| compound | symmetry | case | functional | remark | result |
|---|---|---|---|---|---|
| Co$_{8}$In | I4/mmm | - | PBEsol | - | formation energy from the elements 0.08 eV/atom |
| RhTeBr | P2$_{1}$/m | 2D sheet, 4-layer slab | EV93 | - | calculated lowest direct band-gap energy E$_{dir}$ 0.774 eV |
| Ti6RuSi11 | P1 | middle pair | r2SCAN+D3(BJ)-ATM | - | mean density of states in a window of roughly ±0.4 eV centred on E$_{F}$ 0.444 states/eV per atom; pair interaction energy E$_{int}$ (negative values indicate attraction) -0.577 eV |
| SnGe$_{6}$Si$_{9}$ | Pm | neutral H interstitial defect (H$_\text{i}$), supercell size: 32 atoms | SOGGA | - | calculated energy gap between occupied and unoccupied states 0.000 eV |
| SrPtGa$_{6}$ | P4/mmm | - | AM05 | - | mean density of states in a window of roughly ±0.4 eV centred on E$_{F}$ 0.293 states/eV per atom |
| CrInSe$_{3}$ | Cmc2$_{1}$ | - | r2SCAN+rVV10 | - | crystal density 5.629 g/cc; mean nearest-neighbor separation 2.562 Å; unit-cell parameter a 3.913 Å; b 18.94 Å; lattice parameter c 6.429 Å; average distance between In and its 4 nearest neighbours 2.586 Å |
| HfTiMo$_{2}$W$_{2}$O$_{18}$ | I4mm | - | PBEsol | doubtful: two programs disagree under PBEsol | mean density of states in a window of roughly ±0.4 eV centred on E$_{F}$ 0.492 states/eV per atom |
| Sc$_{6}$RuTe$_{2}$ | P31m | - | HSE06 | - | mean density of states in a window of roughly ±0.4 eV centred on E$_{F}$ 0.683 states/eV per atom |
| Ba$_{3}$La$_{4}$O$_{9}$ | R3 | - | SevenNet-l3i5 (machine-learned potential) | - | C$_{44}$ 23.29 GPa; max. Γ phonon freq. (computed cell) 576.4 cm^-1; Poisson's ratio from the Hill-averaged bulk and shear moduli 0.334; longitudinal sound velocity v$_{l}$ (polycrystalline) 4.726 km/s; aggregate shear-wave velocity V$_{S}$ 2.358 km/s; θ$_{D}$^el 289.5 K |
| CrPdAs | P$\bar{6}$2m | (10$\bar{1}$0) face, 22.4-Å-thick slab | PET-OMat-S (machine-learned potential) | - | surface energy 0.89 J/m² |
| Sr$_{2}$Pt$_{3}$AgSn$_{4}$ | P$\bar{4}$m2 | Ni-on-Pt substitution (Ni$_\text{Pt}$) (4-fold site), substituted fraction x = 1/12 | PBEsol | - | substitution energy E$_{sub}$ 1.01 eV |
| BaB$_{2}$VO$_{6}$ | R$\bar{3}$ | Ge-on-B substitution (Ge$_\text{B}$), substituted fraction x = 1/8 | r²SCAN | - | unit-cell parameter a 4.988 Å; lattice parameter c 17.15 Å; average bond length at the dopant site (3 nearest neighbors) 1.777 Å; relative change in mean atomic volume 4.529 % |
| ScPdNi$_{4}$ | F$\bar{4}$3m | Zr-on-Sc substitution (Zr$_\text{Sc}$), substituted fraction x = 1/4 | HSE06 | - | substitution energy E$_{sub}$ -0.38 eV |
| MgPdAg6 | Fmmm | - | r²SCAN | - | mean density of states in a window of roughly ±0.4 eV centred on E$_{F}$ 0.307 states/eV per atom |
| RuCo2Ni2RhAl6 | Pmm2 | - | TM | - | net magnetic moment μ 0.09 μB per atom |
| Hf5Zr3N2 | C2/c | neutral O interstitial, 40-atom cell | HSE06 | - | mean density of states in a window of roughly ±0.4 eV centred on E$_{F}$ 0.640 states/eV per atom |